LuLiS2 (No. 166) by r2SCAN meta-GGA -> effective mass of electrons 0.44 m0